## Ru(0001), with a full layer of H in fcc hollows, F atom (in CHF3, which has no bond to the surface; bonded to C; one of 3 alike) of reacted CF3 (turned into CHF3 (with H from the slab, with no bond to the surface)), coverage 0.99 per nm²
r²SCAN ΔSCF on r²SCAN+rVV10 geometries results
remark: its lab check passed, but had no case like this; other products may be lower
Fermi-referenced F 1s XPS binding energy calibrated to a single measured peak: 687.65 eV

## fluorine-terminated (101) surface of α-cristobalite SiO2 with 4.9 F atoms/nm², surface F atom (bonded to Si, and to Zr of the adsorbate; level with the adsorbate-free surface's top heavy atom) beside intact adsorbed ZrCl4, adsorbed at a surface density of 0.61 × 10¹⁴ per cm²
r²SCAN ΔSCF on r²SCAN+rVV10 geometries results
remark: its lab check passed, but had no case like this
F 1s binding energy (referenced to the vacuum level of the adsorbate-free surface, calibrated to one measured line): 693.72 eV

## amorphous Al2O3 with 7.2 F atoms/nm², F atom (bonded to Al of the surface; one of 2 alike) of reacted NF3 (split into NO (with O from the slab, with no bond to the surface) and 3 × F (on Al)), adsorbed at a surface density of 0.90 × 10¹⁴ per cm²
PBEsol ΔSCF on r²SCAN+rVV10 geometries results
remark: its lab check passed, but had no case like this; one small patch, and a learned potential made the glass; the surface is metastable, as it has a lower form; other products may be lower; less sure, as electrons probably drifted into a level that the hole pulls down
F 1s binding energy (referenced to the vacuum level of the adsorbate-free surface, calibrated to one measured line): 691.79 eV

## hydroxylated monoclinic HfO2(-111), with 2.3 terminal OH and 2.3 bridging OH per nm², F atom (bonded to Hf of the surface) of intact adsorbed ClF3, coverage 0.76 per nm²
HSE06 ΔSCF on r²SCAN+rVV10 geometries results
remark: its lab check passed, but had no case like this; partly dissociated, with a bond stretched by over 18%; at best metastable, as a reacted form is lower; less sure, as electrons probably drifted into a level that the hole pulls down
F 1s binding energy (referenced to the vacuum level of the adsorbate-free surface, calibrated to one measured line): 689.37 eV

## bare MgO(100) surface, F atom (bonded to W, and to Mg of the surface; one of 4 alike) of intact adsorbed WF6, adsorbed at a surface density of 0.71 × 10¹⁴ per cm²
r²SCAN ΔSCF on r²SCAN+rVV10 geometries results
remark: its lab check passed, but had no case like this; a bond of the surface opens; less sure, as electrons probably drifted into a level that the hole pulls down
F 1s binding energy (referenced to the vacuum level of the adsorbate-free surface, calibrated to one measured line): 690.50 eV

## bare C54-phase TiSi2(001), F atom (in F4W; bonded to W, and to Ti of the surface; one of 2 alike) of reacted WF6 (split into F4W (on Si and Ti), F (on Si and Ti) and F (on Ti)), adsorbed at a surface density of 0.64 × 10¹⁴ per cm²
RPBE ΔSCF on r²SCAN+rVV10 geometries results
remark: its lab check passed, but had no case like this; the thin slab distorts; the surface is metastable, as it has a lower form; other products may be lower
Fermi-referenced F 1s XPS binding energy calibrated to a single measured peak: 685.25 eV

## bare RuAl(110) surface, F atom (in CF; bonded to C) of reacted CF2 (split into CF (on Ru) and F (on Al)), adsorbed at a surface density of 1.00 × 10¹⁴ per cm²
r²SCAN ΔSCF on r²SCAN+rVV10 geometries results
remark: its lab check passed, but had no case like this; other products may be lower
Fermi-referenced F 1s XPS binding energy calibrated to a single measured peak: 685.89 eV

## β-Si3N4(0001) surface with 6.0 NH2 and 6.0 NH groups per nm², F atom (in a molecule with no bond to the surface; bonded to H; accepting an H bond from N, donating an H bond to N) of intact adsorbed HF, adsorbed at a surface density of 0.67 × 10¹⁴ per cm²
HSE06 ΔSCF on r²SCAN+rVV10 geometries results
remark: its lab check passed, but had no case like this
F 1s binding energy (referenced to the vacuum level of the adsorbate-free surface, calibrated to one measured line): 688.86 eV

## gaseous sulfur hexafluoride (SF6), F atom (bonded to S; one of 6 alike), gas phase, single molecule
HSE06 ΔSCF on r²SCAN+rVV10 geometries results
F 1s core-electron binding energy (CEBE) relative to vacuum after calibration to a single measured line: 694.89 eV
F 1s core-level shift with respect to H-bound F in gaseous HF: 0.58 eV

## bare NiAl(110) surface, F atom (bonded to 2 Al of the surface) of reacted WF6 (split into F5W (on Al and Ni) and F (on Al)), adsorbed at a surface density of 1.08 × 10¹⁴ per cm²
RPBE ΔSCF on r²SCAN+rVV10 geometries results
remark: its lab check passed, but had no case like this; other products may be lower
Fermi-referenced F 1s XPS binding energy calibrated to a single measured peak: 684.85 eV

## bare Ir(111), F atom (in F5Mo; bonded to Mo, and to Ir of the surface; one of 2 alike) of the adsorbed product of the step MoF6 → MoF5* + F*, coverage 0.98 per nm²
r²SCAN ΔSCF on r²SCAN+rVV10 geometries results
remark: its lab check passed, but had no case like this; the product may have lower forms
Fermi-referenced F 1s XPS binding energy calibrated to a single measured peak: 683.00 eV

## bare TiN(100) surface, F atom (bonded to Ti of the surface) of the adsorbed product of the step MoF6 → MoF5* + F*, adsorbed at a surface density of 0.86 × 10¹⁴ per cm²
PBEsol ΔSCF on r²SCAN+rVV10 geometries results
remark: its lab check passed, but had no case like this; the program warned about the relaxation's electronic state; may be in another magnetic state; the product may have lower forms
Fermi-referenced F 1s XPS binding energy calibrated to a single measured peak: 683.60 eV

## pristine NiSi(010) in the Pnma setting with b as the smallest lattice parameter, F atom (bonded to Si of the surface; one of 2 alike) of reacted XeF2 (split into Xe (on Ni) and 2 × F (on Si)), adsorbed at a surface density of 0.89 × 10¹⁴ per cm²
r²SCAN ΔSCF on r²SCAN+rVV10 geometries results
remark: its lab check passed, but had no case like this; the thin slab distorts; the surface is metastable, as it has a lower form; other products may be lower
Fermi-referenced F 1s XPS binding energy calibrated to a single measured peak: 685.06 eV

## Si(111), with one CH3 on each top Si atom, F atom (in BF2; bonded to B; one of 2 alike) of reacted BF3 (split into CH3BF2 (with CH3 from the slab, with no bond to the surface) and F (on Si)), coverage 0.87 per nm²
PBEsol ΔSCF on r²SCAN+rVV10 geometries results
remark: its lab check passed, but had no case like this; other products may be lower
F 1s binding energy (referenced to the vacuum level of the adsorbate-free surface, calibrated to one measured line): 691.78 eV

## bare Co(0001) slab, F atom (bonded to 3 Co of the surface; one of 2 alike) of reacted XeF2 (split into Xe (with no bond to the surface) and 2 × F (on Co)), adsorbed at a surface density of 1.19 × 10¹⁴ per cm²
RPBE ΔSCF on r²SCAN+rVV10 geometries results
remark: its lab check passed, but had no case like this; other products may be lower
Fermi-referenced F 1s XPS binding energy calibrated to a single measured peak: 683.76 eV

## bare amorphous InGaZnO4, F atom (bonded to Zn of the surface) of intact adsorbed ClF3, coverage 0.86 per nm²
HSE06 ΔSCF on r²SCAN+rVV10 geometries results
remark: its lab check passed, but had no case like this; one small patch, and a learned potential made the glass; partly dissociated, with a bond stretched by over 18%; at best metastable, as a reacted form is lower
F 1s binding energy (referenced to the vacuum level of the adsorbate-free surface, calibrated to one measured line): 689.70 eV